Q: What does HSE06 give for Se substituting for O (site 2 of 2) in Pb3O4 in P42/mbc (1 in 16) (remark: doubtful: it includes the strain energy of another functional's geometry)?
A: The ΔE_sub is 2.1 eV.